B3PW91 predicts that a neutral Pb vacancy (VPb) in rhombohedral La2PbSnO6 [R3] (supercell size: 40 atoms) has a calculated ε(lowest unoccupied) − ε(highest occupied) of 2.426 eV.
r²SCAN+D3(BJ) gives a sheet of Sb2SSeTe [Cm] (2 layers) a cleavage energy E_cl of 0.35 J m⁻².
PET-MAD-S 1.6 (machine-learned potential) gives the (001) facet of tetragonal La5PSe4 [I4/mmm] (15.0 Å thick layer) a surface energy γ of 0.59 J m⁻².
DFT (r2SCAN) gives the (110) facet of monoclinic La2PdIn2 [C2/m] (11.2 Å thick layer) a workfunction of 2.89 eV.